First-principles data

formula	symmetry	theory	result
trigonal EuCuTeO₆	P3̄1c	DFT (r2SCAN)	calculated least direct gap 0.38 eV; calculated band gap with spin-orbit coupling 0.37 eV
monoclinic C₉H₆BrNO₂	P2₁/c	hybrid DFT (HSE06)	calculated least direct gap 3.88 eV; calculated band gap with spin-orbit coupling 3.87 eV
orthorhombic FrCoAlF₆	Imma	r2SCAN+U	formation energy -3.25 eV/atom
MgHf4InC2	P-6m2	DFT (r2SCAN)	colour CIELAB (L*) 72; colour CIELAB (a*) 1; colour CIELAB (b*) 1; colour CIELAB (C*) 1
triclinic C₂₂H₂₂N₂O₆	P1̄	r2SCAN+rVV10 shifted to the HSE06 gap	refractive index at 589 nm (at 45° from b) 1.58; refractive index at 589 nm (at 25° from c) 1.82; refractive index at 589 nm (at 46° from b) 1.85
Hf2TiFe2Pd2As4	Pm	DFT (r2SCAN)	states at the Fermi level per eV per atom of its element (Hf 5d) 0.24; states at the Fermi level per eV per atom of its element (Ti 3d) 0.43; states at the Fermi level per eV per atom of its element (Fe 3d) 0.24; states at the Fermi level per eV per atom of its element (Pd 4d) 0.080; states at the Fermi level per eV per atom of its element (As 4s) 0.004; states at the Fermi level per eV per atom of its element (As 4p) 0.058
tetragonal HfCoBN	P4/nmm	DFT (r2SCAN)	electrons per atom (filled shells, Hf 5d) 2.5; band centre from the Fermi level (filled shells, Hf 5d) -4.38 eV; electrons per atom (filled shells, Co 3d) 7.8; band centre from the Fermi level (filled shells, Co 3d) -2.34 eV; electrons per atom (filled shells, B 2p) 2.4; band centre from the Fermi level (filled shells, B 2p) -4.97 eV
ScZrAg6	Pmm2	DFT (r2SCAN)	plasma frequency 3.74 eV; rms Fermi velocity 4.32 ×10⁵ m/s; resistivity times mean free path 16.6 ×10⁻¹⁶ Ω m²; lowest plasma frequency 3.21 eV; highest plasma frequency 4.50 eV; resistivity times mean free path along best axis 11.9 ×10⁻¹⁶ Ω m²